Simulation summary

compound  symmetry  case  theory  remark  result
reaction Ru(Me-amd)2(CO)2(g) + 6 Al(C2H5)3(g) → RuAl6(s) + 2 CH3CHNCH3(g) + 13 C2H4(g) + 6 C2H6(g) + 2 CO(g) + 2 NH3(g)  -  Me-amd: N,N'-dimethylacetamidinate  ωB97M(2) with measured sublimation enthalpies and rev-vdW-DF2's formation energy of the solid  the same calculation in ωB97M-V missed its lab check  reaction enthalpy at 298 K 4.90 eV
amorphous 3:1:1 indium-gallium-zinc oxide  -  O atom (bonded to 2 In and 1 Zn; 2.84 Å from the defect) at an O vacancy (charge +2; the missing O was bonded to 2 In and 2 Zn; nearest metals In at 2.0 Å, Zn at 2.3 Å, Zn at 2.3 Å, In at 3.0 Å and Zn at 3.4 Å)  r2SCAN meta-GGA  such values missed their lab check; a learned potential made the glass; includes a lasting rearrangement of the glass  C_Q(¹⁷O) 4.13 MHz; EFG tensor asymmetry 0.37
the reaction cyclo[C(CHCH)CHCHCHCH]* → cyclo[C(CHCH)CCHCHCH]* + H* on Ir(211)  -  -  optB88-vdW//rev-vdW-DF2  the same calculation in rev-vdW-DF2 missed its lab check  activation energy from the adsorbed reactant 0.95 eV
gas-phase reaction Ga(OtBu)3 → Ga(OH)(OtBu)2 + Me2C=CH2  -  -  transition-state theory on CCSD(T)//PBE0-D3(BJ)  not checked against measurements  lg(k∞/s⁻¹) at T = 200 °C -13.2; lg(k∞/s⁻¹) at T = 300 °C -8.4; lg(k∞/s⁻¹) at T = 400 °C -4.9
clean (100)-oriented TiN surface  -  reaction [C6H6N]* + MoOF4 → F* + [C6H6N]MoOF3* at a full inhibitor layer of aniline (bound by aniline → C6H6N* + ½ H2; 4.5 per nm²), simulation cell cross-section 1.78 nm²  optB88-vdW//r2SCAN+rVV10  not checked against measurements; other bonds change too  E(separated products) − E(separated reactants) 0.41 eV
CaNi2P2  I4/mmm  (100) top surface, current in that plane and perpendicular to [010], single crystal with fully diffuse surfaces  r2SCAN + a Boltzmann size-effect model  not checked against measurements; its bulk resistivity comes from a calculation that missed its lab check  electrical resistivity at T = 295 K for a square cross-section interconnect line with 5 nm width 27.1 micro-ohm cm; electrical resistivity at T = 295 K for a square cross-section interconnect line with 10 nm width 18.0 micro-ohm cm; electrical resistivity at T = 295 K for a square cross-section interconnect line with 20 nm width 13.4 micro-ohm cm
methylated a-SiO2 (SiOCH model) with 2.8 Si-CH3 and 1.4 OH per nm²  -  reaction OH* + Hhfac → hfac* + H2O (Hhfac = hexafluoroacetylacetone (enol)), cell footprint 1.45 nm², gas pressure set to 10 Pa  transition-state theory on HSE06-D3(BJ)//r2SCAN+rVV10  r2SCAN+rVV10 missed its lab check on sticking probabilities; one patch of a glass that a learned potential made; the slab may have a lower form  Arrhenius E_a of the reaction from the adsorbed state at 250 °C 1.21 eV; log10 k_fwd (k_fwd in s⁻¹, adsorbed reactant) at 250 °C 1.0; log10 k_r (reverse reaction, k_r in s⁻¹) at 250 °C 6.9; log10 of the reactive uptake coefficient at 250 °C -10.8
Si  #227  V_Si at the perfect screw dislocation core, Burgers vector 1/2⟨110⟩, line along ⟨110⟩, core structure: glide set, reconstructed with a double period, one defect per 15.4 Å of line  HSE06 on r2SCAN geometries  the same calculation in r2SCAN missed its lab check; the clean core has a lower form  defect–dislocation binding energy at E_F = E_V + 0.22 eV, positive for attraction 2.60 eV; defect–dislocation binding energy at E_F = E_V + 0.95 eV, positive for attraction 2.43 eV
β-Si3N4  -  nitrogen-on-silicon antisite defect, charge -2, spin 1/2, about C1 symmetry, nucleus: Si with 4 N at 1.72 to 1.78 Å, 2.6 Å from the atom with the most spin  HSE06 hybrid DFT  the isotropic part lacks core polarization  ²⁹Si isotropic hf coupling (A_xx + A_yy + A_zz)/3 4.28 MHz; axial component b of the ²⁹Si hyperfine tensor (A∥ = a + 2b) -0.77 MHz
amorphous 2:2:1 indium-gallium-zinc oxide  -  O atom (bonded to 2 In and 1 Ga; to 3 In and 1 Ga without the defect; 2.28 Å from the defect) at interstitial H (charge -1; as a hydroxyl; nearest metals Ga at 2.4 Å, In at 2.4 Å, Zn at 2.5 Å, Zn at 2.7 Å and In at 3.1 Å)  LAK on r2SCAN geometries  such values missed their lab check; a learned potential made the glass; metals trap two of the electrons, and in HSE06 such forms are almost never as stable as charge +1; includes a lasting rearrangement of the glass  C_Q(¹⁷O) 3.41 MHz
InAs  F-43m  90° Shockley partial, Burgers vector 1/6⟨112⟩, line along ⟨110⟩, glide plane (111), core structure: glide set, with the double-period reconstruction, dipole array with cores 21 Å apart  r2SCAN meta-GGA  not checked against measurements  pre-logarithmic factor of the dislocation elastic energy 0.126 eV/Å; average excess volume per unit length of the As-core and In-core dislocations 0.2 Å³/Å
Al2O3  -  recoil event initiated on the aluminum sublattice, corundum-type, 6-fold O coordination, 190-atom cell, T = 0 K, single 81 eV recoil event along [1 -0.12 -0.88 -0.05], 38° from the vector to a bonded neighbor, aimed to pass 0.8 Å from the Al atom 2.7 Å ahead  r2SCAN molecular dynamics  -  excess potential energy over the defect-free crystal at t = 3.28 fs 8.79 eV; excess potential energy over the defect-free crystal at t = 4.72 fs 16.48 eV; excess potential energy over the defect-free crystal at t = 7.32 fs 25.35 eV; excess potential energy over the defect-free crystal at t = 10.95 fs 36.43 eV; excess potential energy over the defect-free crystal at t = 16.36 fs 24.56 eV; excess potential energy over the defect-free crystal at t = 24.12 fs 40.85 eV
low-density amorphous structure of InGaZnO4 at 4.75 grams per cubic centimetre  -  In atom (bonded to 6 O; 3.87 Å from the defect) at interstitial H (charge -1; as H on metal; nearest metals Ga at 1.7 Å, Zn at 1.7 Å, Zn at 3.4 Å, In at 3.6 Å and Zn at 3.6 Å)  r2SCAN meta-GGA  such values missed their lab check, which had only other elements; a learned potential made the glass; usually not the lowest form at this charge  ¹¹⁵In C_Q -196 MHz; EFG tensor asymmetry 0.43
reaction of the SiGe oxide model cluster Ge(OH)2F-OSiH3 with HF and H3O⁺ in water that breaks the Ge–O bond  -  associative mechanism, 3 additional explicit waters, preformed etchant complex at 1 mol/L  r2SCAN-D4/SMD//B3LYP-D4  this method missed its lab check  ΔG_IM4 relative to the sum of the isolated reactants (adduct, T = 25 °C) 5.1 kJ mol⁻¹; relative free energy ΔG of the adduct IM5 at 25 °C (separated reactants taken as zero) 10.0 kJ mol⁻¹; G_rel of the 6th TS (Ge–O bond scission, T = 25 °C, zero at separated reactants) 33.3 kJ mol⁻¹; ΔG of the product complex vs. separated reactants (25 °C) 12.3 kJ mol⁻¹
HfN  #225  vacancy-mediated nickel diffusion, replacing nitrogen, with a nitrogen-site vacancy as its partner  r2SCAN meta-GGA  -  Q_Bader(Ni), lowest-energy state -1.99 e; magnetic moment of Ni in the lowest-energy state 0.0 μ_B; ground-state relaxation volume 9.7 Å^3; minimum Ni-Hf distance in the ground state 2.35 Å
Mo(CO)6 adsorbed on bare Pt(111)  -  coverage 0.94 per nm², intact  vdW-DF2  at best metastable, as a reacted form is lower in r2SCAN+rVV10  closest bonding distance of adsorbate C to surface Pt 2.00 Å
the (10-14)[1-210] symmetric tilt grain boundary in AlB2-type TiB2  -  -  LAK + Landauer transport  the same calculation in r2SCAN missed its lab check on pure metals' clean boundaries  RA product 4.90 fΩ m²; mean electron reflectivity 60.4 %; area-normalised Landauer conductance, G/A 0.1232 ×10¹⁵ S/m²
neutral Zn atom interacting with a neutral Tl atom in vacuum  -  energy: CM frame, scattering: classical, potential: repulsive part, state: lowest found  scalar-relativistic PBE0  not checked against measurements  diffusion cross-section Q⁽¹⁾ at E = 100 eV 4.81 Å²; diffusion cross-section Q⁽¹⁾ at E = 300 eV 3.11 Å²; diffusion cross-section Q⁽¹⁾ at E = 1000 eV 1.74 Å²; diffusion cross-section Q⁽¹⁾ at E = 3000 eV 0.965 Å²
RuSi  #221  free-standing (100) slab, 1.02 nm thick,, 7 atomic layers, Si-terminated on both sides, T = 300 K, transport along [010]  RPBE on rescaled r2SCAN geometries  not checked against measurements; functionals differ widely on its moments  ballistic conductance normalised to width 11.3 G₀/nm; conductance per unit cross-section in the ballistic limit 0.850 ×10¹⁵ S/m²; ballistic conductance per unit area normalised by its bulk value 1.91; relative conductivity σ/σ_bulk (constant-τ approximation, same τ for both) 0.887
amorphous 2:1:1 indium-gallium-zinc oxide  -  O atom (bonded to 3 Ga; 2.87 Å from the defect) at interstitial H (charge -1; as a hydroxyl; nearest metals Ga at 2.4 Å, Zn at 2.6 Å, Ga at 2.6 Å, Ga at 2.6 Å and In at 2.9 Å)  r2SCAN meta-GGA  not checked against measurements; a learned potential made the glass; the structure isn't a minimum in HSE06; metals trap two of the electrons, and in HSE06 such forms are almost never as stable as charge +1; includes a lasting rearrangement of the glass; without the cell's charged background, about 0.2 eV higher per unit of positive charge; with the core hole its sign may differ  ΔE_B(O 1s, initial state) with respect to the pristine-film O average -0.10 eV; O 1s binding energy shift without final-state effects, relative to the same atom in the absence of the defect -0.53 eV
an isolated pair of neutral Ge and Xe atoms  -  lowest electronic state found, classical scattering by the repulsive part of the potential, by centre-of-mass energy  scalar-relativistic Hartree-Fock  not checked against measurements  diffusion cross-section Q⁽¹⁾ at E = 100 eV 5.16 Å²; diffusion cross-section Q⁽¹⁾ at E = 300 eV 3.12 Å²; diffusion cross-section Q⁽¹⁾ at E = 1000 eV 1.72 Å²; diffusion cross-section Q⁽¹⁾ at E = 3000 eV 0.894 Å²
gaseous tris(tert-butyl)gallium (Ga(tBu)3)  -  Ga atom (bonded to 3 C), molecule in vacuo  r2SCAN on r2SCAN+rVV10 geometries  -  Ga Bader charge (ground state) 1.16 e; Q_Bader of Ga (final state, incl. core-hole charge) 1.36 e
Al(C2H5)Cl2(a) → Al(C2H5)Cl(a) + Cl(a) on CoAl(110)-Al/Co  -  -  rev-vdW-DF2  this method puts whole depositions too far uphill  reaction energy with each species adsorbed separately -0.41 eV
single W-for-Al substitution in the surface plane of NiAl(110) with mixed Al/Ni termination  -  -  RPBE on rescaled rev-vdW-DF2 geometries  the same calculation in rev-vdW-DF2 missed its lab check on pure metals  energy to replace one aluminum atom with tungsten using the elemental solids as reservoirs 2.59 eV; impurity segregation energy, E(this site) − E(same site type 4.2 Å deep) 0.28 eV
I⁺ elimination from TeI3⁺ in vacuum to yield TeI2  -  -  ωB97M-V//ωB97X-D3(BJ)  not checked against measurements  energy change on dissociation at 0 K 3.47 eV
atomic Si adsorbed on Ni/Si-terminated NiSi(111) precovered with 7.8 O per nm²  -  1.16 nm² cell  rev-vdW-DF2  the surface itself rearranges; the layer rearranges into a lower form than its reference; the layer has a lower arrangement that the search missed; the search may have missed a lower arrangement of the layer  minimum Si-Si bond length between adsorbate and surface 2.34 Å; shortest interfacial Si–Ni bond, adsorbate Si to surface Ni 2.35 Å
reaction H2* → 2 H* on Si-terminated tetragonal MoSi2(112) precovered with 3.2 CH per nm²  -  cell cross-section 1.24 nm^2  r2SCAN+rVV10//rev-vdW-DF2  the same calculation in rev-vdW-DF2 missed its lab check on clean surfaces' barriers; the surface itself rearranges; it binds differently on the clean surface  transition-state destabilization relative to the clean surface, both energies referenced to the gas (positive = less stable) -0.13 eV
4H-SiC(0001) surface with one OH on every topmost Si atom, after substitution of F for 3.1 OH per nm²  -  reaction OH(surface) + HF(g) → F(surface) + H2O(g), 0.98 nm^2 surface supercell  HSE06//r2SCAN+rVV10  r2SCAN+rVV10 missed its lab check on metals; on the hexagonally stacked one of this polytype's two terraces; the starting surface has a lower form  coverage-averaged reaction energy, 0 → this coverage -0.27 eV; ΔE_r averaged over the coverage interval starting at 1.0 nm⁻² and ending at this coverage -0.30 eV
surface reaction CH3NC(CH3)O_ads → CH3C(O)NCH2_ads + H_ads on single-crystal Rh(111)  -  -  r2SCAN+rVV10//rev-vdW-DF2  not checked against measurements; the slab's lower magnetic state isn't used  reaction energy with each species adsorbed separately -0.27 eV
B(NH2)2(g) dissociating to B(NH2)(g) and NH2(g)  -  -  B2GP-PLYP-D3(BJ)//ωB97X-D3(BJ)  not checked against measurements  bond dissociation energy (BDE) at 0 K 3.98 eV
a free-standing (-111) film of 6 cation layers cut from monoclinic (P21/c) HfO2  -  bare, doped with 2 Sc for Hf and 1 O vacancy per 44 Å² cell, dopants in the outermost cation layer  one-shot HSE06 on r2SCAN+rVV10 orbitals and geometries  not checked against measurements; the k-mesh can miss a band edge  ionization potential (IP) at the face nearest the dopants 6.76 eV; energy from the valence band maximum to the vacuum level at the far face 7.60 eV; electron affinity of the surface near the dopants 1.35 eV; electron affinity (E_vac − E_C), far face 2.19 eV; calculated E_g (counting any surface states) 5.41 eV
clean (110) surface of molybdenum  -  HfI4 adsorbed, simulation cell cross-section 1.12 nm²  transition-state theory on r2SCAN+rVV10  -  Arrhenius activation energy E_a,des for desorption of the intact molecule, T = 250 °C 5.59 eV; log10 A (s⁻¹), molecular desorption, 250 °C 17.6; log10 of the first-order rate constant for molecular desorption in s⁻¹ at 150 °C -49.0; log10 of the first-order rate constant for molecular desorption in s⁻¹ at 250 °C -36.3; log10 of the first-order rate constant for molecular desorption in s⁻¹ at 350 °C -27.6; log10 of the first-order rate constant for molecular desorption in s⁻¹ at 450 °C -21.4